Calculated properties

* GdCuSnSe2S in Cmcm, No. 63: r²SCAN number of electrons in occupied 5d states per Gd atom 2.0, number of electrons in occupied 4f states per Gd atom 7.1, DOS-weighted average of E − E_VBM over occupied Gd 4f states -4.98 eV, number of electrons in occupied 3d states per Cu atom 9.7, DOS-weighted average of E − E_VBM over occupied Cu 3d states -2.03 eV, number of electrons in occupied 5s states per Sn atom 1.9
* La2CuGa in Fm-3m: r²SCAN second-order elastic constant C11 74.1 GPa, second-order elastic constant C12 43.4 GPa, second-order elastic constant C44 22.1 GPa
* Sn5TeSe5 in C2/m, No. 12: r2SCAN+rVV10 E_f -0.35 eV per atom
* Mg14MnVO16 in P4/mmm, No. 123: r2SCAN+U bulk/shear modulus ratio 1.32, longitudinal sound velocity 9.36 km/s, shear-wave speed cs 5.75 km/s, vm 6.34 km/s, Debye temperature 892 K, κ_min 2.6 W m⁻¹ K⁻¹